DFT results

According to DFT (PBEsol), zirconium titanate (ZrTiO4) [P21/m, no. 11] has a mean distance from Zr to its 7 nearest neighbours of 2.143 Å.
At the DFT (PBEsol) level, ZrWN2O2 [Pc] shows a mean distance from Zr to its 7 nearest neighbours of 2.165 Å.
According to DFT (PBE), HZO (HfZrO4) [Pc, no. 7] has a mean distance from Zr to its 7 nearest neighbours of 2.170 Å.
At the DFT (PBEsol) level, Ge4 Hf4 Sc3 Si4 Zr1 [Cm, no. 8] shows a mean distance from Zr to its 7 nearest neighbours of 2.789 Å and a mean distance from Sc to its 7 nearest neighbours of 2.786 Å.